DFT results

Crystal & Space group & Method & Calculated band gap E$_{g}$ [eV] \\
\hline
LiAlP$_{2}$S$_{6}$ & P$\bar{3}$1c & HSE06+D3 & 3.65 \\